Computed values

Within r²SCAN, O solute at the Σ7(0001) twist GB in hcp Ru (0.75 at/nm² of solute) (remark: this method missed its lab check) is found to have a segregation energy from its most stable site in bulk Ru (negative if bound) (most stable site) of -1.23 eV.